r2SCAN+rVV10 on rev-vdW-DF2 geometries gives an ordered monolayer of the thiol C6HF5S (R-SH → RS* + H*, R = pentafluorophenyl, H* on a surface anion) on HfO2(-111) (monoclinic, clean surface) (grafting density 3.44 molecules/nm², 3 per simulation cell) (remark: this kind of calculation missed its lab check; such changes were mostly too negative) a work function change upon coating (vacuum level shift, no band bending) of 0.89 eV.